Simulation summary

Ti at the Σ5 (001) twist grain boundary in fcc Cu, 1.56 solute atoms per nm² | DFT (r2SCAN) (remark: this method missed its lab check) | impurity segregation energy at its preferred segregation site, relative to its preferred site in bulk copper (negative if bound): -0.30 eV